Simulation summary

- O3 adsorbed on the bare a-Al2O3 surface (a = amorphous), adsorbed as the whole molecule, 0.90 per square nanometre: r²SCAN+rVV10 (remark: not checked against measurements; one small patch, and a learned potential made the glass) adsorption energy, negative when adsorption is favourable -1.20 eV
- adsorbed HI on the iridium (111) surface already bearing 1.9 methylcyclopentadienyl groups per square nanometer, slab cell with a surface area of 1.61 nm²: optB88-vdW//rev-vdW-DF2 (remark: the same calculation in rev-vdW-DF2 missed its lab check on clean surfaces) surface binding energy of the adsorbate, Eb (negative if bound) -0.52 eV
- iPrOH adsorbed on Si(100)-(2×1), with one F on each dimer atom, adsorbed as the whole molecule, 0.85 per square nanometre: RPBE-D3//r²SCAN+rVV10 (remark: not checked against measurements) adsorption energy, negative when adsorption is favourable -0.48 eV
- NiCp(NO) adsorbed on Al/Ni-terminated NiAl(110) precovered with 12.8 Al per nm², 0.94 nm² cell: RPBE//rev-vdW-DF2 (remark: the same calculation in rev-vdW-DF2 missed its lab check on clean surfaces; the surface itself rearranges) surface binding energy of the adsorbate, Eb (negative if bound) -1.77 eV
- MoCp2Cl2 adsorbed on Mo(110) precovered with 14.3 Al per nm², slab cell with a surface area of 1.75 nm²: RPBE//rev-vdW-DF2 (remark: the same calculation in rev-vdW-DF2 missed its lab check on clean surfaces) surface binding energy of the adsorbate, Eb (negative if bound) -0.34 eV
- atomic Br adsorbed on Al-terminated Al3Ta(110) precovered with 7.2 Br per nm², slab cell with a surface area of 1.4 nm²: optB88-vdW//rev-vdW-DF2 (remark: the same calculation in rev-vdW-DF2 missed its lab check on clean surfaces; the surface itself rearranges; the layer rearranges into a lower form than its reference; the layer has a lower arrangement that the search missed; may include a further rebuilding of the surface) surface binding energy of the adsorbate, Eb (negative if bound) -3.00 eV
- adsorbed MoF5 on the Si-terminated tetragonal-phase MoSi2(112) slab with a preadsorbed CH3 coverage of 6.5 nm⁻², slab cell with a surface area of 1.24 nm²: rev-vdW-DF2 (remark: this method missed its lab check on clean surfaces; the surface itself rearranges; the layer rearranges into a higher form than its reference, and a lower one may exist; the layer has a lower arrangement that the search missed; may include a further rebuilding of the surface) surface binding energy of the adsorbate, Eb (negative if bound) -0.98 eV, E_ads − E_ads(clean surface), positive if weaker 1.78 eV
- Rh(EtCp)(cod) adsorbed on Rh(211) precovered with 7.3 CO per nm², 1.78 nm² cell, cod: 1,5-cyclooctadiene: rev-vdW-DF2 (remark: this method missed its lab check on clean surfaces) surface binding energy of the adsorbate, Eb (negative if bound) -2.05 eV
- GaMe3 adsorbed on bare InAs(110), coverage 0.64 per nm², intact: HSE06-D3//r²SCAN+rVV10 (remark: the same calculation in r2SCAN+rVV10 missed its lab check) adsorption energy, negative when adsorption is favourable -1.21 eV
- SiH2(NEt2)2 adsorbed on bare rutile SnO2(110), adsorbed as the whole molecule, 0.58 per square nanometre: r²SCAN+rVV10 (remark: not checked against measurements; depends on the slab's thickness; at best metastable, as a reacted form is lower in r2SCAN+rVV10) adsorption energy, negative when adsorption is favourable -1.98 eV
- HF* on Si-terminated C54-TiSi2(111) precovered by F* at 15.4 nm⁻², slab cell with a surface area of 1.36 nm²: optB88-vdW//rev-vdW-DF2 (remark: the same calculation in rev-vdW-DF2 missed its lab check on clean surfaces; the surface itself rearranges; the layer rearranges into a lower form than its reference; the layer has a lower arrangement that the search missed; may include a further rebuilding of the surface) surface binding energy of the adsorbate, Eb (negative if bound) -0.37 eV, E_ads − E_ads(clean surface), positive if weaker -0.15 eV
- SiH2I2 adsorbed on the Si-terminated NbSi2(10-12) surface pre-covered by 16.3 F nm⁻², slab cell with a surface area of 1.53 nm²: optB88-vdW//rev-vdW-DF2 (remark: the same calculation in rev-vdW-DF2 missed its lab check on clean surfaces; the surface itself rearranges; it may split as it lands; the layer has a lower arrangement that the search missed; may include a further rebuilding of the surface) surface binding energy of the adsorbate, Eb (negative if bound) -0.57 eV
- Si2H6 on the clean rutile TiO2(110) surface, adsorbed as the whole molecule, 0.87 per square nanometre: r²SCAN+rVV10 (remark: not checked against measurements; depends on the slab's thickness; at best metastable, as a reacted form is lower in r2SCAN+rVV10) adsorption energy, negative when adsorption is favourable -0.67 eV
- otherwise bare TaC(100) slab with adsorbed acetic acid, adsorbed as the whole molecule, 0.78 per square nanometre: r²SCAN+rVV10 (remark: this method missed its lab check) adsorption energy, negative when adsorption is favourable -1.36 eV
- SiMe3(NMe2) adsorbed on α-quartz SiO2(10-10) with 7.6 vicinal silanols per nm², adsorbed as the whole molecule, 0.76 per square nanometre: rev-vdW-DF2//r²SCAN+rVV10 (remark: the same calculation in r2SCAN+rVV10 missed its lab check; at best metastable, as a reacted form is lower in r2SCAN+rVV10) adsorption energy, negative when adsorption is favourable -0.87 eV
- HCOOH adsorbed on Ru(10-15) precovered with 2.2 tmm per nm², 1.35 nm² cell, tmm: trimethylenemethane: RPBE//rev-vdW-DF2 (remark: the same calculation in rev-vdW-DF2 missed its lab check on clean surfaces; the layer rearranges into a lower form than its reference; an adsorbed state may be short-lived; the search may have missed a lower arrangement of the layer) surface binding energy of the adsorbate, Eb (negative if bound) -0.38 eV, E_ads − E_ads(clean surface), positive if weaker 0.14 eV
- SiH2I2 on Co/Si-terminated CoSi(100) with preadsorbed Cp (1.9 nm⁻²), slab cell with a surface area of 1.56 nm²: r²SCAN+rVV10//rev-vdW-DF2 (remark: the same calculation in rev-vdW-DF2 missed its lab check on clean surfaces; it may split as it lands; the slab's lower magnetic state isn't used) surface binding energy of the adsorbate, Eb (negative if bound) -2.72 eV
- ZrCp(NMe2)3 adsorbed on W(110), with half a layer of O in threefold hollows (2×1), adsorbed as the whole molecule, 0.88 per square nanometre: r²SCAN+rVV10 (remark: not checked against measurements; at best metastable, as a reacted form is lower in r2SCAN+rVV10) adsorption energy, negative when adsorption is favourable -1.96 eV
- atomic F adsorbed on Si-terminated MnP-type RhSi(011) (axes b < a < c) precovered with 15.2 Si per nm², slab cell with a surface area of 1.58 nm²: optB88-vdW//rev-vdW-DF2 (remark: the same calculation in rev-vdW-DF2 missed its lab check on clean surfaces) surface binding energy of the adsorbate, Eb (negative if bound) -5.44 eV, E_ads − E_ads(clean surface), positive if weaker 0.05 eV
- SiH2(NEt2)2 adsorbed on bare Pd(111), adsorbed as the whole molecule, 0.61 per square nanometre: rev-vdW-DF2 (remark: the same calculation in r2SCAN+rVV10 missed its lab check; at best metastable, as a reacted form is lower in r2SCAN+rVV10) adsorption energy, negative when adsorption is favourable -1.33 eV
- cyclo-CH2CH2CH2CHCH_ads at the Pt(111) surface: r²SCAN+rVV10//rev-vdW-DF2 (remark: the same calculation in rev-vdW-DF2 missed its lab check) surface binding energy of the adsorbate, Eb (negative if bound) -2.02 eV, ΔE_form (ref. CH4(g) and H2(g)) 3.41 eV
- SiBrI3 adsorbed on Si-terminated ZrSi2(021) (axes c < a < b): rev-vdW-DF2 (remark: this method missed its lab check; an adsorbed state has a lower form, perhaps behind a barrier; some starts fell apart, so it may be short-lived) surface binding energy of the adsorbate, Eb (negative if bound) -0.97 eV, E_f (vs. HBr(g), SiH4(g), HI(g), H2(g)) -3.71 eV
- Cl adsorbed on the Ni/Si-terminated (111) surface of NiSi with 5.2 preadsorbed I atoms per nm², slab cell with a surface area of 1.16 nm²: RPBE//rev-vdW-DF2 (remark: the same calculation in rev-vdW-DF2 missed its lab check on clean surfaces; the layer rearranges into a higher form than its reference, and a lower one may exist) surface binding energy of the adsorbate, Eb (negative if bound) -2.33 eV, E_ads − E_ads(clean surface), positive if weaker 1.11 eV
- NH2 adsorbed on GaN(10-10), with one NH2 on each top Ga and one H on each top N, coverage 1.01 per nm², intact: RPBE-D3//r²SCAN+rVV10 (remark: not checked against measurements) adsorption energy, negative when adsorption is favourable -0.45 eV